Formula; Space group; System; Method; Average distance between the defect F and its 3 neighbouring Ga atoms in a supercell of 72 lattice sites sampled at a single k-point [Å]
wurtzite GaN; #186; pair made of an arsenic dopant on a nitrogen site and a fluorine dopant on a nitrogen site (As_N–F_N), q = +2, point group Cs; PBEsol at r²SCAN's lattice; 2.186